According to transition-state theory on rev-vdW-DF2//r2SCAN+rVV10 (no better than guessing on published processes), the initial uptake of (1-ethyl-1,4-cyclohexadiene)(ethylbenzene)ruthenium after the inhibitor butylphosphonic acid (100 Pa; a layer with a one-molecule gap in each cell wherever it stays) on clean TiN(100) versus amorphous SiO₂ with a surface OH density of 4.1 per nm² (precursor partial pressure 10 Pa) (remark: this method missed its lab check on sticking probabilities; first steps on ideal surfaces, not a film's selectivity; one patch of a glass that a learned potential made; the limits are for a further step that takes 1 s or no time; the reference surface relaxed to a lower form; the slab has a lower form; this approach missed its lab check on selectivity; uptake on SiO2 is rough; uptake on TiN(100) may be too low) has a lower limit of log10 of the uptake rate on TiN(100) over that on SiO₂ at 150 °C of -49.7, a lower limit of log10 of the uptake rate on TiN(100) over that on SiO₂ at 250 °C of -39.9, a lower limit of log10 of the uptake rate on TiN(100) over that on SiO₂ at 350 °C of -33.2, an upper bound on log10(r_TiN(100)/r_SiO₂) at 150 °C of -42.5, an upper bound on log10(r_TiN(100)/r_SiO₂) at 250 °C of -34.7 and an upper bound on log10(r_TiN(100)/r_SiO₂) at 350 °C of -29.1.